First-principles data

zinc-blende SiGe (space group F-43m), B on Ge's site next to interstitial H, an ordered alloy, charge -1, spin 1/2, about C3v symmetry, nucleus: B with 1 H at 1.32 Å and 3 Si at 2.05 Å, part of the defect, 3.06 Å from the atom with the most spin by HSE06 hybrid DFT (remark: this charge is never the stable one; probably depends on the cell's size) → C_Q(¹¹B) 1.01 MHz, quadrupole asymmetry parameter 0.00, ∫(ρ↑ − ρ↓) dV over the atom's Voronoi cell 0.106 electrons, s contribution to the site's PAW-sphere spin magnetisation 0.016 electrons, local p-channel spin population (PAW-sphere projection) 0.062 electrons